Simulation summary

1. non-crystalline InGaZnO4, In atom (with a share of the trapped electrons; neighbours O at 2.12, 2.18, 2.19 and 2.27 Å; nearest metal Ga at 2.69 Å; 5.23 Å from the defect) at interstitial H (charge -1; as a hydroxyl; nearest metals Ga at 2.4 Å, Zn at 2.7 Å, In at 2.7 Å, Ga at 2.9 Å and Ga at 3.0 Å): LAK ΔSCF on r²SCAN geometries (remark: not checked against measurements; a learned potential made the glass; metals trap two of the electrons, and in HSE06 such forms are almost never as stable as charge +1; includes a lasting rearrangement of the glass; without the cell's charged background, about 0.2 eV higher per unit of positive charge) core-level In 3d binding-energy shift (relative to its element's mean in the defect-free film) -0.51 eV